## GaSbO4 (I41md), at 600 K
r²SCAN results
frequency below which heat is carried in 100 nm grains (50%): 120 cm-1
frequency below which heat is carried in 100 nm grains (90%): 277 cm-1

## Sr₅Ir₃O₁₂ (P6̄2m, No. 189)
r²SCAN results
mean phonon frequency (Sr): 149 cm-1
mean phonon frequency (Ir): 181 cm-1
mean phonon frequency (O): 424 cm-1